[PBEsol] (11-20)-oriented hexagonal Sc2AsTe surface (#194), 3.9-Å-thick slab: work function = 4.22 eV
[LDA] W3Al8 (C2/m), (100) surface, 13.4 Å film: work function = 4.31 eV
[PBEsol] (11-20)-oriented rhombohedral Ti2InN surface (#166), 4.6-Å-thick slab: work function = 3.75 eV
[r²SCAN+SOC] ScZr2Au6 (C2/m), (010) surface, 15.3 Å film: work function = 4.50 eV
[r²SCAN] (010)-oriented monoclinic TaNb3As2P2 surface (#8), 5.1-Å-thick slab: work function = 4.46 eV
[r²SCAN] MgSc3In2, (110) film, approximately 8 Å thick: work function = 4.04 eV
[optPBE-vdW] (100)-oriented orthorhombic TiNi2Cu surface (#59), 8.3-Å-thick slab: work function = 4.73 eV
[PBEsol] (10-11)-oriented hexagonal CaPt6B2 surface (#191), 7.2-Å-thick slab: work function = 5.07 eV
[WC] (10-10)-oriented hexagonal YAgSn surface (#186), 12.1-Å-thick slab: work function = 4.28 eV
[r²SCAN] (010)-oriented orthorhombic HfPt3Pd4 surface (#71), 6.0-Å-thick slab: work function = 4.85 eV
[PBEsol] (010)-oriented orthorhombic W2Mo surface (#63), 13.3-Å-thick slab: work function = 4.79 eV
[HSE06] (001)-oriented tetragonal Ta4Nb surface (#87), 9.8-Å-thick slab: work function = 3.65 eV